When bis(ethylcyclopentadienyl)ruthenium adsorbed on a full inhibitor layer of 3-hexyne (bound by hexyne + H* → C6H11*; 2.7 per nm²), less one molecule per cell, on OH-terminated amorphous TiO2 (4.1 OH nm⁻²) (1.46 nm² periodic slab model) is calculated with transition-state theory on r2SCAN+rVV10 (remark: not checked against measurements; one patch of a glass that a learned potential made; with estimated vibrations), the Arrhenius activation energy of molecular desorption (250 °C) is 0.97 eV, the log10 of the prefactor of molecular desorption in s⁻¹ (250 °C) is 18.2, the log10 of the rate constant of molecular desorption in s⁻¹ (150 °C) is 6.7, the log10 of the rate constant of molecular desorption in s⁻¹ (250 °C) is 8.9 and the log10 of the rate constant of molecular desorption in s⁻¹ (350 °C) is 10.4.

We ran transition-state theory on HSE06-D3(BJ)//r2SCAN+rVV10 on MoO2Cl2 adsorbed on a full inhibitor layer of 1,2,4-triazole (bound by triazole + OH* → C2H2N3* + H2O; 2.7 per nm²), less one molecule per cell, on OH-terminated amorphous Al2O3 (7.2 OH nm⁻²) (1.11 nm² periodic slab model) (remark: not checked against measurements; one patch of a glass that a learned potential made; the slab has a lower form; with estimated vibrations) and found that its Arrhenius activation energy of molecular desorption (400 °C) is 1.55 eV, its log10 of the rate constant of molecular desorption in s⁻¹ (250 °C) is 2.1, its log10 of the rate constant of molecular desorption in s⁻¹ (400 °C) is 5.4 and its log10 of the rate constant of molecular desorption in s⁻¹ (550 °C) is 7.5.

We ran transition-state theory on r2SCAN+rVV10 on methoxytrimethylsilane adsorbed on clean Ru(0001) surface (1.01 nm² periodic slab model) and found that its Arrhenius activation energy of molecular desorption (250 °C) is 0.99 eV, its log10 of the prefactor of molecular desorption in s⁻¹ (250 °C) is 18.0, its log10 of the rate constant of molecular desorption in s⁻¹ (150 °C) is 6.1, its log10 of the rate constant of molecular desorption in s⁻¹ (250 °C) is 8.4, its log10 of the rate constant of molecular desorption in s⁻¹ (350 °C) is 9.9 and its log10 of the rate constant of molecular desorption in s⁻¹ (450 °C) is 11.0.

When MoF6 adsorbed on a full inhibitor layer of pyridine (bound by pyridine → C5H4N* + ½ H2; 4.7 per nm²), less one molecule per cell, on bare W(110) (1.48 nm² cell) is calculated with transition-state theory on rev-vdW-DF2//r2SCAN+rVV10 (remark: not checked against measurements; it binds more strongly between the inhibitors; the adsorbed precursor is ionized, so this holds only at about one per cell; with estimated vibrations), the Arrhenius activation energy of molecular desorption (400 °C) is 1.74 eV, the log10 of the rate constant of molecular desorption in s⁻¹ (250 °C) is -1.5, the log10 of the rate constant of molecular desorption in s⁻¹ (400 °C) is 2.3 and the log10 of the rate constant of molecular desorption in s⁻¹ (550 °C) is 4.6.

When (dimethylamino)trimethylsilane adsorbed on TiN(111), with a full layer of F in the places of the next N (0.93 nm² cell) is calculated with transition-state theory on optB88-vdW//r2SCAN+rVV10 (remark: not checked against measurements), the Arrhenius activation energy of molecular desorption (250 °C) is 0.54 eV, the log10 of the rate constant of molecular desorption in s⁻¹ (150 °C) is 10.3, the log10 of the rate constant of molecular desorption in s⁻¹ (250 °C) is 11.6, the log10 of the rate constant of molecular desorption in s⁻¹ (350 °C) is 12.4 and the log10 of the rate constant of molecular desorption in s⁻¹ (450 °C) is 12.9.

We ran transition-state theory on rev-vdW-DF2//r2SCAN+rVV10 on MoCl5 adsorbed on a full inhibitor layer of butylphosphonic acid (bound by BuPO3H2 + OH* → PC4H10O3* + H2O; 3.4 per nm²), less one molecule per cell, on OH-terminated amorphous SiO2 (4.1 OH nm⁻²) (1.45 nm² periodic slab model) (remark: not checked against measurements; one patch of a glass that a learned potential made; the slab has a lower form; with estimated vibrations) and found that its Arrhenius activation energy of molecular desorption (400 °C) is 1.47 eV, its log10 of the rate constant of molecular desorption in s⁻¹ (250 °C) is 3.4, its log10 of the rate constant of molecular desorption in s⁻¹ (400 °C) is 6.6 and its log10 of the rate constant of molecular desorption in s⁻¹ (550 °C) is 8.6.

We ran transition-state theory on r2SCAN+rVV10 on MoCl5 adsorbed on a full inhibitor layer of aniline (bound by aniline → C6H6N* + H*; 2.7 per nm²), less one molecule per cell, on bare NiSi(010), in the setting Pnma, whose b is the shortest axis (1.13 nm² cell) (remark: not checked against measurements; the slab has a lower form; with estimated vibrations) and found that its Arrhenius activation energy of molecular desorption (400 °C) is 3.32 eV, its log10 of the prefactor of molecular desorption in s⁻¹ (400 °C) is 17.5, its log10 of the rate constant of molecular desorption in s⁻¹ (250 °C) is -14.5, its log10 of the rate constant of molecular desorption in s⁻¹ (400 °C) is -7.3 and its log10 of the rate constant of molecular desorption in s⁻¹ (550 °C) is -2.8.

When hydridodimethylaluminium adsorbed on clean Cu(111) surface (0.88 nm² periodic slab model) is calculated with transition-state theory on r2SCAN+rVV10, the Arrhenius activation energy of molecular desorption (250 °C) is 1.66 eV, the log10 of the prefactor of molecular desorption in s⁻¹ (250 °C) is 16.7, the log10 of the rate constant of molecular desorption in s⁻¹ (150 °C) is -3.2, the log10 of the rate constant of molecular desorption in s⁻¹ (250 °C) is 0.7, the log10 of the rate constant of molecular desorption in s⁻¹ (350 °C) is 3.2 and the log10 of the rate constant of molecular desorption in s⁻¹ (450 °C) is 5.0.

We ran transition-state theory on r2SCAN+rVV10 on HfCl4 adsorbed on a full inhibitor layer of aniline (bound by aniline + OH* → C6H6N* + H2O; 3.9 per nm²) on OH-terminated amorphous Ta2O5 (4.7 OH nm⁻²) (1.27 nm² periodic slab model) (remark: not checked against measurements; one patch of a glass that a learned potential made; the slab has a lower form; with estimated vibrations) and found that its Arrhenius activation energy of molecular desorption (250 °C) is 0.62 eV, its log10 of the prefactor of molecular desorption in s⁻¹ (250 °C) is 17.5, its log10 of the rate constant of molecular desorption in s⁻¹ (150 °C) is 10.0, its log10 of the rate constant of molecular desorption in s⁻¹ (250 °C) is 11.5 and its log10 of the rate constant of molecular desorption in s⁻¹ (350 °C) is 12.4.

When Mo(CO)6 adsorbed on a full inhibitor layer of hexafluoroacetylacetone (enol) (bound by Hhfac → C5HO2F6* + ½ H2; 2.6 per nm²) on bare Mo(110) (1.54 nm² cell) is calculated with transition-state theory on optB88-vdW//r2SCAN+rVV10 (remark: not checked against measurements; with estimated vibrations), the Arrhenius activation energy of molecular desorption (250 °C) is 0.44 eV, the log10 of the rate constant of molecular desorption in s⁻¹ (150 °C) is 11.2, the log10 of the rate constant of molecular desorption in s⁻¹ (250 °C) is 12.2 and the log10 of the rate constant of molecular desorption in s⁻¹ (350 °C) is 12.9.

We ran transition-state theory on rev-vdW-DF2//r2SCAN+rVV10 on methoxo(methyl)bis(methylcyclopentadienyl)hafnium adsorbed on OH-terminated amorphous HfO2 (6.7 OH nm⁻²) (1.19 nm² periodic slab model) (remark: not checked against measurements; one patch of a glass that a learned potential made) and found that its Arrhenius activation energy of molecular desorption (250 °C) is 1.21 eV, its log10 of the rate constant of molecular desorption in s⁻¹ (150 °C) is 4.9, its log10 of the rate constant of molecular desorption in s⁻¹ (250 °C) is 7.7, its log10 of the rate constant of molecular desorption in s⁻¹ (350 °C) is 9.5 and its log10 of the rate constant of molecular desorption in s⁻¹ (450 °C) is 10.9.

We ran transition-state theory on r2SCAN+rVV10 on methoxo(methyl)bis(methylcyclopentadienyl)hafnium adsorbed on β-Si3N4(0001) with 6.0 × 10¹⁴ cm⁻² OH and 6.0 × 10¹⁴ cm⁻² NH (1.50 nm² periodic slab model) (remark: not checked against measurements; the slab has a lower form) and found that its Arrhenius activation energy of molecular desorption (250 °C) is 1.01 eV, its log10 of the prefactor of molecular desorption in s⁻¹ (250 °C) is 19.7, its log10 of the rate constant of molecular desorption in s⁻¹ (150 °C) is 7.6, its log10 of the rate constant of molecular desorption in s⁻¹ (250 °C) is 9.9, its log10 of the rate constant of molecular desorption in s⁻¹ (350 °C) is 11.5 and its log10 of the rate constant of molecular desorption in s⁻¹ (450 °C) is 12.6.